Calculated properties

formula; symmetry; system; functional; result
GaIn₂BAs₄; I4̄2m; -; PET-OMAD-S (machine-learned potential); cell volume per atom 22.6 Å^3/atom
HgBe3S3Te; P3m1; -; HSE06; theoretical electronic band gap 1.33 eV
NbB₃; R3̄m; -; TM; cell volume per atom 8.9 Å^3/atom
Li7NbO6; R3; -1% biaxial strain in the (11-20) plane; PBEsol; "directional harmonic mean hole mass ⟨1/mh*⟩⁻¹ 1.196 m_0; energy relative to the unstrained structure 1.288 meV atom⁻¹; avg. in-plane stress (+ = tension) -1.847 GPa"